transition-state theory on rev-vdW-DF2//r2SCAN+rVV10 gives the reaction Mo(CO)6 → Mo(CO)5* + CO on θ-phase TaN(0001) capped by one monolayer of NH in the next N positions (10 Pa gas pressure, 0.89 nm² cell) (remark: not checked against measurements; a product has no bond to the surface, and might desorb; a structure isn't fully relaxed; its electronic state is in doubt) a kB T² d ln k_des/dT for the gaseous product at 250 °C of 0.10 eV and a decadic logarithm of the rate constant for release of the gaseous product from the surface in s⁻¹ at 250 °C of 12.9.
rev-vdW-DF2//r2SCAN+rVV10 gives the reaction [C8H17S]* + RuO4 → [C8H17S]ORuO3* at a full inhibitor layer of 1-octanethiol (bound by OctSH → C8H17S* + ½ H2; 5.7 per nm²) on pristine Ru(0001) (A = 1.57 nm² per cell) (remark: not checked against measurements; other bonds change too) a reaction energy from the separated reactants to the adsorbed products of -2.07 eV.
r2SCAN+rVV10 predicts that (tert-butylimido)tris(dimethylamido)tantalum adsorbed on a full inhibitor layer of butanethiol (bound by BuSH → C4H9S* + ½ H2; 6.1 per nm²) on pristine W(110) (A = 1.48 nm² per cell) has a shortest distance from the molecule's Ta to an inhibitor's H of 3.37 Å, an elevation of the precursor's Ta above the highest non-hydrogen atom of the undisturbed layer of 4.3 Å and a net QTAIM (Bader) charge of the adsorbed species of 0.01 e.
rev-vdW-DF2//r2SCAN+rVV10 gives the reaction [C2H5S]* + MoCl5 → Cl* + [C2H5S]MoCl4* at a full inhibitor layer of ethanethiol (bound by EtSH → C2H5S* + ½ H2; 5.0 per nm²) on bare TiN(100) (1.78 nm² cell) (remark: not checked against measurements; in the adsorbed product the ligand only bridges to the surface; other bonds change too) a reaction energy from the separated reactants to the adsorbed products of -1.99 eV.